DFT results

O$_2$* dissociation to 2 O* on acac/Ru(0001) at 2.5 acac/nm² (1.59 nm² cell, acac: acetylacetonate) was studied in optB88-vdW//rev-vdW-DF2 (remark: the same calculation in rev-vdW-DF2 missed its lab check on clean surfaces' barriers; the barrier may be far too high, as the top wasn't joined to the reactant; no saddle, as the path falls straight to the products), where its proposed-path peak energy vs. separately adsorbed products equals 3.76 eV. the loss of one H atom from adsorbed SiH$_4$ to the Mo(110) surface, leaving SiH$_3$* and H*, at a (CH$_3$)$_3$CN precoverage of 1.7 per nm² (1.75 nm² of surface per periodic cell) was studied in r2SCAN+rVV10//rev-vdW-DF2 (remark: the same calculation in rev-vdW-DF2 missed its lab check on clean surfaces' barriers; an adsorbed state may be short-lived; no saddle was found on the path), where its proposed-path peak energy vs. separately adsorbed products equals 0.40 eV.